Formula; Space group; System; Theory; Remark; Formation enthalpy [eV]
trigonal SnSiC₂; #156; v_C⁰ center (site 5 of 6), 36-atom cell, from the pure elements; LDA; doubtful: it includes the strain energy of another functional's geometry; 2.63